DFT results

According to DFT-r2SCAN, monoclinic YSc₃O₆ in #11 has a ρ of 4.61 g/cm3, an energy relative to competing phases of 42 meV per atom and a cohesive energy of 7.15 eV/atom.
According to DFT-r2SCAN, hexagonal Nd₃Er₄Pt₃ in #186 (remark: 4f moments left out) has a net magnetization of 0.2 μ_B/atom.